Simulation summary

Compound	Symmetry	Case	Functional	Remark	Isotropic ²⁷Al hyperfine coupling a [MHz]	Axial ²⁷Al hyperfine coupling b (A∥ = a + 2b) [MHz]
alpha-alumina	R3̄c, rhombohedral	carbon–germanium defect pair (C(O)–Ge(Al)), charge +1, spin 1, about C1 symmetry, nucleus: Al with 5 O at 1.79 to 1.99 Å and 1 C at 2.19 Å, 2.19 Å from the atom with the most spin	r²SCAN on HSE06 geometries	the isotropic part lacks core polarization	18.5	5.49
wurtzite aluminum nitride	P6₃mc, hexagonal	scandium–yttrium defect pair (Sc(Al)–Y(Al)), charge -1, spin 1/2, about C1 symmetry, nucleus: Al with 4 N at 1.83 to 1.91 Å, 3.13 Å from the atom with the most spin	r²SCAN on HSE06 geometries	the isotropic part lacks core polarization	20.6	0.91